MgZnSc4Se8 in F-43m by PBE0 → calculated band gap 2.2 eV
VW2MoSi8 in P2/m by WC → calculated band gap 0.0 eV